Calculated properties

Pmc21 AlGaN2(010) [wurtzite (10-10)] on Pm-3m Ca3BiN(100) / r2SCAN+rVV10 with HSE06 band edges / VBO (film relative to the substrate) -3.98 eV / CBO (film relative to the substrate) -0.30 eV
P-3m1 ZrTe2(0001) on Im-3m V(110) / r2SCAN+rVV10 / interface separation energy 1.78 J/m² / smallest cross-interface atomic separation 2.64 Å / work function of the film minus that of the substrate 0.05 eV
ScAg/InAlAs2 (110) interface / r2SCAN meta-GGA / specific interface energy γi -1.13 J/m²
Bi_Ge substitutional impurity at the NiGe(101)∥Ge(111) interface, areal density 1.79 × 10¹⁴ cm⁻² / r2SCAN meta-GGA (remark: an idealized interface; this method failed its lab check) / change in n-type Schottky barrier height (doped − undoped) 0.04 eV
trigonal HfS2 (0001) deposited on rhombohedral Ba3As2O8 (0001) / r2SCAN+rVV10 with HSE06 band edges / VBO (film relative to the substrate) -0.79 eV / CBO (film relative to the substrate) -5.21 eV
trigonal CaCd2As2 (0001) on top of rhombohedral CaCN2 (01-12) / r2SCAN+rVV10 / interface separation energy 0.69 J/m² / smallest cross-interface atomic separation 2.37 Å / interface dipole 0.77 eV
tetragonal TiH2 (112)/cubic Gd3Ga5O12 (110) interface / r2SCAN+rVV10 with HSE06 band edges (remark: this method failed a lab check: a barrier's change between two metals on one substrate; 4f levels left out) / electron barrier height 1.36 eV / hole barrier height 3.84 eV
amorphous Hf2La2O7 on 4H-SiC / r2SCAN meta-GGA (remark: a learned potential made the glass) / density of the insulating layer 7.391 g/cc / ε∞ of the gate dielectric 4.081
Fm-3m NbN(100) on P-43n Ag3PO4(100) / r2SCAN+rVV10 with HSE06 band edges (remark: this method failed a lab check: a barrier's change between two metals on one substrate) / electron barrier height 0.47 eV / hole barrier height 1.30 eV
Re (0001)/Sc2O3 (110) interface / r2SCAN+rVV10 (remark: this method failed a lab check: a work of adhesion's change between two substrates) / work of interfacial separation per unit area 1.53 J/m² / work of adhesion (capped at twice the metal surface energy) 1.53 J/m² / contact angle θ 121 °
junction between Zn0.3125Cd0.6875S0.75Se0.25 and CdS on InP(001) / HSE06 + SOC / CBO (second layer relative to the first layer) -0.172 eV / VBO (first layer relative to the second layer) 0.254 eV / computed band gap of the first layer 2.010 eV / computed band gap of the second layer 2.092 eV
Fe/β-Ga2O3 (010) interface / r2SCAN with HSE06 band edges (remark: this method failed its lab check) / electron barrier height 0.58 eV / hole barrier height 3.60 eV
Fd-3m C(111) on P-3m1 SnSe2(0001) / r2SCAN+rVV10 / smallest cross-interface atomic separation 2.05 Å
Fm-3m CaF2(110) on Pm-3m CsBr(110) / r2SCAN+rVV10 / interface separation energy 0.32 J/m² / smallest cross-interface atomic separation 2.99 Å / interface dipole 0.16 eV
SiO2(amorphous)/HfO2(largely crystalline) with a layer of 50% Nd–50% W mixed oxide / r2SCAN with HSE06's opening (remark: a learned potential made the glass; 4f levels left out) / computed VBM-to-CBM gap of the slab 4.178 eV
junction between BaTiO3 and PbSnO3 on PbSnO3(001) / a dielectric-dependent hybrid + SOC (remark: this method failed a lab check: barrier for electrons) / CBO (second layer relative to the first layer) 0.205 eV
tetragonal Nb3Si (110) on top of rhombohedral AlF3 (01-12) / r2SCAN+rVV10 / smallest cross-interface atomic separation 2.24 Å / interface dipole -1.46 eV
crystalline Ta3HfN4–a-HfO2 interface / r2SCAN with HSE06 band edges (remark: a learned potential made the glass; doubtful) / hole barrier height 3.448 eV
Ag (111)–single-layer WS2 interface / r2SCAN+rVV10 with HSE06 band edges (remark: this method failed a lab check: a barrier's change between two contacts, against spectra) / electron barrier height 0.414 eV / hole barrier height 1.652 eV
fcc Pd (111) on top of trigonal Se (10-10) / r2SCAN+rVV10 / smallest cross-interface atomic separation 2.33 Å / interface dipole 0.45 eV
Fm-3m HfO2(111) on Cmce LaOS(110) / r2SCAN+rVV10 / interface separation energy 0.80 J/m² / smallest cross-interface atomic separation 2.47 Å / interface dipole 1.16 eV
cubic SrF2 (110) on top of bcc Nb (110) / r2SCAN+rVV10 (remark: an idealized interface; this method failed its lab check) / inverse interfacial capacitance density in the optical limit -1.5 m²/F / excess equivalent oxide thickness Δteq at fixed ionic positions -0.5 Å
Cu_i at the SiO2/Si0.75Ge0.25(001) heterointerface, areal density 1.66 × 10¹⁴ cm⁻² / HSE06 hybrid DFT (remark: a nearly equal site gives another shift; includes band bending; an idealized interface; this method failed its lab check) / upward shift of the SiO2 band edges relative to those of Si0.75Ge0.25 caused by the dopant -0.43 eV
trigonal Ti3O (10-10)/rhombohedral ZnPdF6 (01-12) interface / r2SCAN+rVV10 with HSE06 band edges (remark: this method failed a lab check: a barrier's change between two metals on one substrate) / electron barrier height 0.82 eV / hole barrier height 3.08 eV